{"formula": "orthorhombic TmScTeS2", "sg": "#44", "xc": "DFT (r2SCAN)", "remark": "4f moments left out", "net magnetic moment μ [μB per atom]": 0.00}
{"formula": "tetragonal Lu2SiO4S", "sg": "#129", "xc": "DFT-PBE", "net magnetic moment μ [μB per atom]": 0.00}